cesium gold oxide CsAuO2 (C2/m) by DFT (PBEsol) -> formation energy from the elements -0.8 eV/atom